Crystal  Space group  System  Method  Remark  Result
clean Mo(110) surface  -  HfCl4 adsorbed on a full inhibitor layer of pyridine (bound by pyridine → C5H4N* + ½ H2; 4.6 per nm²), 1.54 nm² surface unit cell, gas-phase pressure of 10 Pa  transition-state theory on optB88-vdW//r2SCAN+rVV10  not checked against measurements; with estimated vibrations  log10 of the equilibrium fractional coverage by the intact molecule, ignoring reactions (250 °C) -9.4
gas-phase dissociative ionization e⁻ + GaMe3(NHMe2) → GaMe3⁺ + HNMe2 + 2 e⁻  -  -  B2GP-PLYP-D3(BJ)//ωB97X-D3(BJ)  not checked against measurements  thermochemical threshold energy at 0 K 9.43 eV
diamond cubic Si  Fd-3m  C on Si's site next to Zn on Si's site, charge 0, spin 1, about C3v symmetry, nucleus: Si with 4 Si at 2.36 to 2.37 Å, 3.85 Å from the atom with the most spin, mean of 3 alike  DD-PBE0 on HSE06 geometries  -  net spin on the atom (in its Voronoi cell) 0.021 electrons
amorphous In-Ga-Zn-O (In:Ga:Zn = 1:1:2)  -  O atom (neighbours Zn at 1.92 Å (which has 4 O), In at 2.13 Å (5 O), Ga at 2.16 Å (4 O), In at 2.21 Å (6 O); 2.45 Å from the defect) at an O vacancy (charge 0; the missing O was bonded to 2 Ga and 1 Zn; nearest metals Ga at 1.6 Å, Ga at 1.6 Å, Zn at 2.4 Å, Zn at 3.2 Å and Zn at 3.6 Å), broadening of 1 eV, energy axis shifted so the ZnO peak matches experiment  r2SCAN with a full core hole  such values missed their lab check; a learned potential made the glass  onset of the O K-edge absorption (where the cross-section reaches 0.25 Mb) 531.94 eV; centroid of the O K-edge absorption (over 528 to 548 eV) 538.30 eV; peak energy of the O K-edge absorption (1st of 2 peaks) 533.4 eV; peak energy of the O K-edge absorption (2nd of 2 peaks) 538.7 eV
TiN(111) covered by a complete O layer continuing the N sublattice, with H on one third of the O atoms  -  reaction O-H* + Ru(tmm)(CO)3 → O-Ru(CO)3(tmm·H)* (Ru(tmm)(CO)3 = tricarbonyl(trimethylenemethane)ruthenium) at a full inhibitor layer of trimethoxy(propyl)silane (bound by Si(nPr)(OMe)3 + H* → SiC5H13O2* + CH4O; 1.8 per nm²), less one molecule per cell,, 1.62 nm² surface unit cell, gas-phase pressure of 10 Pa  transition-state theory on rev-vdW-DF2//r2SCAN+rVV10  not checked against measurements; from a constrained structure, not a true saddle; with estimated vibrations  Arrhenius activation energy of the reaction from the adsorbed state (250 °C) 0.42 eV; log10 of the rate constant of the reaction from the adsorbed state in s⁻¹ (250 °C) 9.3; log10 of the reverse rate constant in s⁻¹ (250 °C) 11.3; log10 of the forward rate per site in s⁻¹, ignoring the reverse reaction (250 °C) 1.4
zinc-blende BN  -  complex of a substitutional oxygen impurity at the nitrogen site and a vacancy on the boron sublattice (ON–VB), most stable configuration of each charge state  DD-r2SCAN  not checked against measurements  relaxation volume (charge -1, Fermi level at the valence band top) 1.1 Å³; relaxation volume (charge -1, Fermi level at the conduction band bottom) 0.5 Å³; slope of the formation energy with tensile biaxial strain in the (001) plane (charge -1, Fermi level at the valence band top, minimum over orientations) -74 meV/%; slope of the formation energy with tensile biaxial strain in the (001) plane (charge -1, Fermi level at the valence band top, maximum over orientations) -32 meV/%; slope of the formation energy with tensile strain under uniaxial stress along [110] (charge -1, Fermi level at the valence band top, minimum over orientations) -59 meV/%; slope of the formation energy with tensile strain under uniaxial stress along [110] (charge -1, Fermi level at the valence band top, maximum over orientations) 12 meV/%
hydroxylated (001) surface of anatase TiO2, bearing 4.7 terminal OH groups per square nanometre  -  reaction O-H* + ZnEt2 → O-ZnEt* + C2H6 (first ligand exchange), periodic surface cell, 1.28 nm²  r2SCAN+rVV10  -  length of the new Zn-O bond in the product 1.90 Å
monoclinic HfO2  P21/c  Sn on Hf's site next to interstitial N, charge -1, on the O site with 3 Hf at 2.04 to 2.14 Å  r2SCAN meta-GGA  such values missed their lab check  initial-state O 1s binding-energy shift from the perfect crystal (one atom 1.4 Å from the defect's centre) 0.63 eV; initial-state O 1s binding-energy shift from the perfect crystal (one atom 2.2 Å from the defect's centre) -0.17 eV; initial-state O 1s binding-energy shift from the perfect crystal (one atom 2.5 Å from the defect's centre) -0.30 eV; initial-state O 1s binding-energy shift from the perfect crystal (one atom 2.7 Å from the defect's centre) -0.10 eV; initial-state O 1s binding-energy shift from the perfect crystal (one atom 2.9 Å from the defect's centre) -0.26 eV; initial-state O 1s binding-energy shift from the perfect crystal (one atom 3.1 Å from the defect's centre) -0.04 eV